According to DFT (PBEsol), Cu1 Ir1 Mo4 Ta1 W1 [Pmm2, No. 25] (+1% isotropic strain within the (010) plane) (remark: doubtful: the average over energy may be far from the value at the Fermi level itself, and can even change the other way) has an average DOS within approximately ±0.2 eV of the Fermi level of 1.145 states/eV per atom.